Simulation summary

MgCaO2 in No. 166, neutral magnesium-site vacancy, 28-atom host supercell; PBEsol; average outward displacement of the defect's nearest neighbors 0.201 Å; maximum displacement of a host atom from its unrelaxed position 0.215 Å
FeCoNi in No. 156, neutral nickel antisite on the iron site, (0001)-oriented, in-plane biaxial strain of +1.5%, supercell size 27 atoms; PBE; average outward displacement of the defect's nearest neighbors -0.011 Å; maximum displacement of a host atom from its unrelaxed position 0.019 Å
HfTiSi4 in No. 22, neutral silicon-site vacancy (14-fold site), 36-atom host supercell; PBEsol; average outward displacement of the defect's nearest neighbors -0.028 Å; maximum displacement of a host atom from its unrelaxed position 0.256 Å
Ge3Si3C2 in No. 160, neutral silicon antisite on the germanium site (next to 4 Si), 32-atom host supercell; PBEsol; average outward displacement of the defect's nearest neighbors -0.026 Å; maximum displacement of a host atom from its unrelaxed position 0.028 Å
InAl3Sb4 in Amm2, neutral Sb-on-Al antisite (site 2 of 2), 32-atom cell; PBEsol; average outward displacement of the defect's nearest neighbors 0.255 Å; maximum displacement of a host atom from its unrelaxed position 0.279 Å
Ge4SnSiN8 in No. 160, neutral nitrogen-site vacancy (next to 2 Ge, 1 Si and 1 Sn), 28-atom host supercell; PBEsol; average outward displacement of the defect's nearest neighbors -0.008 Å; maximum displacement of a host atom from its unrelaxed position 0.388 Å
Nb2VN3 in No. 187, neutral nitrogen-site vacancy (next to 3 Nb and 3 V), 24-atom host supercell; PBE; average outward displacement of the defect's nearest neighbors 0.029 Å; maximum displacement of a host atom from its unrelaxed position 0.075 Å
InGa3Sb3As in No. 38, neutral gallium-site vacancy (next to 2 As and 2 Sb), 32-atom host supercell; r2SCAN; average outward displacement of the defect's nearest neighbors -0.126 Å; maximum displacement of a host atom from its unrelaxed position 0.265 Å
CdFeO2 in R-3m, neutral O vacancy, 28-atom cell; PBE; average outward displacement of the defect's nearest neighbors -0.273 Å; maximum displacement of a host atom from its unrelaxed position 0.281 Å
In4Se3S in P3m1, neutral In vacancy (site 2 of 4), 32-atom cell; PBE+D3(BJ); average outward displacement of the defect's nearest neighbors -0.755 Å; maximum displacement of a host atom from its unrelaxed position 1.335 Å
cubic perovskite caesium cadmium fluoride in No. 221, neutral fluorine-site vacancy, 35-atom host supercell; PBE; average outward displacement of the defect's nearest neighbors 0.035 Å; maximum displacement of a host atom from its unrelaxed position 0.124 Å
Ge2SiN4 in No. 11, neutral germanium antisite on the silicon site, 28-atom host supercell; PBEsol; average outward displacement of the defect's nearest neighbors 0.078 Å; maximum displacement of a host atom from its unrelaxed position 0.093 Å
Si3CGe2 in P3m1, neutral Ge-on-Si antisite (next to 1 C), 24-atom cell; PBEsol; average outward displacement of the defect's nearest neighbors 0.051 Å; maximum displacement of a host atom from its unrelaxed position 0.058 Å
Sn2Si3Ge5 in No. 8, neutral silicon-site vacancy (next to 4 Ge), 30-atom host supercell; PBE; average outward displacement of the defect's nearest neighbors -0.273 Å; maximum displacement of a host atom from its unrelaxed position 0.502 Å
SrCaTi2O6 in No. 121, neutral oxygen-site vacancy (site 2 of 2), 40-atom host supercell; PBEsol; average outward displacement of the defect's nearest neighbors 0.105 Å; maximum displacement of a host atom from its unrelaxed position 0.121 Å
NaLiNb2O6 in R3, neutral Li vacancy, 40-atom cell; PBEsol; average outward displacement of the defect's nearest neighbors 0.115 Å; maximum displacement of a host atom from its unrelaxed position 0.153 Å
Mg5Zn2O7 in No. 12, neutral oxygen-site vacancy (next to 3 Mg and 3 Zn), 56-atom host supercell; r2SCAN; average outward displacement of the defect's nearest neighbors -0.058 Å; maximum displacement of a host atom from its unrelaxed position 0.412 Å
Cd4Se3S in No. 215, neutral sulfur-site vacancy, 32-atom host supercell; PBE; average outward displacement of the defect's nearest neighbors -0.041 Å; maximum displacement of a host atom from its unrelaxed position 0.695 Å
CdHgS2 in Cm, neutral S vacancy (next to 1 Cd and 3 Hg), under -2.4% of biaxial strain in the (10-10) plane, 32-atom cell; PBEsol; average outward displacement of the defect's nearest neighbors -0.289 Å; maximum displacement of a host atom from its unrelaxed position 0.733 Å
Ca3Ag3AsP2 in No. 143, neutral phosphorus-site vacancy (next to 3 Ag and 6 Ca), 27-atom host supercell; r2SCAN; average outward displacement of the defect's nearest neighbors 0.007 Å; maximum displacement of a host atom from its unrelaxed position 0.050 Å
rock-salt PbTe in Fm-3m, neutral Pb vacancy, 32-atom cell; PBEsol; average outward displacement of the defect's nearest neighbors -0.001 Å; maximum displacement of a host atom from its unrelaxed position 0.031 Å
SiC4 in No. 160, neutral carbon-site vacancy (site 4 of 8), 40-atom host supercell; PBE; average outward displacement of the defect's nearest neighbors 0.211 Å; maximum displacement of a host atom from its unrelaxed position 0.268 Å
zinc-blende SiGe, neutral germanium-site vacancy, 54-atom host supercell; r2SCAN; average outward displacement of the defect's nearest neighbors -0.167 Å; maximum displacement of a host atom from its unrelaxed position 0.167 Å
TiPtSi in No. 119, neutral platinum-site vacancy, -0.8% biaxial strain in the (001) plane of the ordered structure, 24-atom supercell; PBE; average outward displacement of the defect's nearest neighbors -0.138 Å; maximum displacement of a host atom from its unrelaxed position 0.285 Å